Computed values

NbW2S6 (space group Cm, monoclinic), in the NbW2Se6 lattice by optB88-vdW → density of states within about 0.2 eV of the Fermi level 0.278 states/eV per atom
manganese aluminum (MnAl) (space group P4/mmm, tetragonal), +1.5% uniaxial deformation along [110] by DFT-PBEsol → volume 13 Å³/atom
AlGaS2Se (space group Cmc21), -1.6% biaxial strain in the (010) plane by rev-vdW-DF2 → hole mass (harmonic mean over directions) 1.019 m_e, energy relative to the unstrained cell 5.574 meV/atom, mean in-plane stress, positive in tension -2.651 GPa
CoGa2SSe3 (space group P1, triclinic) by DFT-r2SCAN (remark: not the ground state) → hole mass (harmonic mean over directions) 0.385 m_e, largest spin moment on one atom 2.407 μB
Zr2CrWTa4C8 (space group P-1, triclinic) by DFT-r2SCAN → magnetic moment 0.1 μB/atom
Zn6SSe2Te3 (space group Pm, monoclinic), +1.5% (001) biaxial strain by PET-OMat-S (machine-learned potential) → energy relative to the unstrained cell 3.742 meV/atom, mean in-plane stress, positive in tension 1.499 GPa
C7H4Br2O (space group P21/m, monoclinic) by rVV10 → electron effective mass 4.18 m_e
Rb2CaSe2O8 (space group R-3m, rhombohedral), -0.75% (0001) biaxial strain by DFT-HSE06 (remark: doubtful) → hole mass (harmonic mean over directions) 7.669 m_e